Computed values

r2SCAN run on Zr3Ni2AlN (zirconium nickel aluminum nitride) in No. 227 finished: formation energy = -1.0 eV/atom
r2SCAN run on In2Si2O7 in No. 92 finished: formation energy = -2.5 eV/atom
r2SCAN+D4 run on As2Te in No. 164 finished: formation energy = 0.1 eV/atom
r2SCAN+rVV10 run on HgTe (mercury telluride) in No. 136 finished: formation energy = -0.1 eV/atom; vs measured: HgTe (F-43m): formation enthalpy -7.6 kcal/mol (298 K)
HSE06 run on InS (indium sulfide) in No. 58 finished: formation energy = -0.6 eV/atom; vs measured: formation enthalpy -138.1 kJ/mol (298.15 K)
r2SCAN run on Lu2W3O12 in R3 finished: formation energy = -2.8 eV/atom
r2SCAN+rVV10 run on YIr3B (yttrium iridium boride) in No. 221 finished: formation energy = -0.7 eV/atom
HSEsol run on LaAlN2 (lanthanum aluminum nitride) in No. 152 finished: formation energy = -1.6 eV/atom